Computed values

* monoclinic S1 Se1 Sn4 Te2 in Pm: rev-vdW-DF2 V/N 29.4 A^3/atom
* B1 P1, nanosheet: PW91 computed bandgap energy 0.91 eV
* rhombohedral Gd-Au-Al compound GdAu3Al7 in R-3c: PBE+U largest single-site spin moment (m_max) 6.920 μB
* PtNi5Si3 in Amm2, -1.2% biaxial strain in the (001) plane: DFT-PBE DOS near EF (about ±0.2 eV) 0.274 states/eV per atom